Q: What does r²SCAN+rVV10 give for Mn$_{2}$SnO$_{6}$ in No. 136?
A: The theoretical density is 5.95 g/cm³ and the cohesive energy per atom is 5.04 eV atom⁻¹.